DFT results

amorphous Ga-Zn oxide (Ga:Zn = 5:1), Ga atom (bonded to 5 O; 3.99 Å from the defect) at an O vacancy (charge +2; the missing O was bonded to 3 Ga; nearest metals Ga at 1.9 Å, Ga at 2.2 Å, Ga at 2.3 Å, Ga at 3.0 Å and Ga at 3.5 Å)
functional: r2SCAN meta-GGA
remark: not checked against measurements; a learned potential made the glass; without the cell's charged background, about 0.2 eV higher per unit of positive charge; with the core hole its sign may differ
initial-state Ga 1s binding energy relative to the average for gallium in the defect-free film: -0.20 eV
initial-state chemical shift of the Ga 1s XPS binding energy from the same atom's defect-free value: 0.09 eV

a-HfO2/ML-WSe2, Hf atom (bonded to 5 O at 2.00 to 2.11 Å; 2.0 Å from the defect's centre; 6.2 Å into the amorphous HfO2 from the interface) at an O vacancy (charge 0; 6.4 Å into the amorphous HfO2 from the interface) in a stack
functional: r²SCAN ΔSCF on HSE06+D3(BJ) geometries
remark: atoms' shifts narrowly missed their lab check; one small model of the interface; the frozen core made Hf's shifts 21% too large in test molecules
EB − ⟨EB⟩ for Hf 4f (average taken inside the amorphous HfO2 without the defect): -0.66 eV

non-crystalline In-Ga oxide of metal composition In:Ga = 1:1, In atom (bonded to 6 O; 2.94 Å from the defect) at an O vacancy holding two H (charge +2; as one H on metal and a hydroxyl; the missing O was bonded to 3 Ga; nearest metals Ga at 1.9 Å, Ga at 2.0 Å, Ga at 2.4 Å, In at 3.3 Å and Ga at 3.3 Å)
functional: r2SCAN meta-GGA
remark: such values missed their lab check, which had only other elements; a learned potential made the glass; the sign means little, as η is near 1
¹¹⁵In nuclear quadrupole coupling constant (C_Q): 68 MHz
asymmetry parameter of the nuclear quadrupole interaction: 0.96

the second transition state in the aqueous oxidation of the Si-H bond of SiH3-H by ClO⁻, 3 further explicit waters, etchant at 1 mol/L, multistep oxidation; at this point: H-O forms, Si-H breaks and O-Cl breaks
functional: B3LYP-D4/C-PCM
Si–H(leaving group) distance: 1.582 angstrom
modulus of the imaginary frequency ωi: 628 1/cm

molybdenum in Im-3m, cleavage along a (100) plane doped with Ge at Mo sites, Ge areal density 2.52 nm⁻², i.e. 1 per 4 in-plane primitive cells, uncharged cell, interlayer spacing 1.58 Å at the cut
functional: RPBE on rescaled r²SCAN geometries
remark: not checked against measurements; may be of another magnetic state
relaxed cleavage energy (sum over both faces): 5.19 J/m²

gallium monoarsenide, Si_Ga-O_As pair, charge +1, spin 1/2, about C1 symmetry, nucleus: Si with 1 O at 1.62 Å and 3 As at 2.38 to 2.48 Å, part of the defect, 3.96 Å from the atom with the most spin
functional: PBEsol on HSE06 geometries
remark: this charge is never the stable one; rough, as it's sensitive to the k-mesh; the isotropic part lacks core polarization
isotropic hyperfine interaction with the ²⁹Si nucleus: -0.70 MHz
²⁹Si dipolar hyperfine coupling T (A∥ = a_iso + 2T): -2.08 MHz

Ru(0001)-(1×1)-H with H in all fcc hollows, O atom (in a molecule with no bond to the surface; bonded to C) of intact adsorbed benzaldehyde, at a coverage of 0.99/nm²
functional: RPBE ΔSCF on r²SCAN+rVV10 geometries
remark: its lab check passed, but had no case like this; a charge-transfer final state, so the main line may lie higher
O 1s core-level binding energy relative to EF (calibrated against one experimental peak): 530.54 eV

gallium mononitride, Zn_Ga-In_Ga pair, spin-polarized, total moment 1 μB at charge state 0 and 0 μB at charge state -1
functional: HSE06 hybrid DFT
remark: from an extrapolated curve; such values missed their lab check
E_rel (q = 0, from the q = -1 geometry): 0.29 eV
Huang–Rhys factor for lattice relaxation after the charge-state change -1 → 0, evaluated in charge state 0: 6.7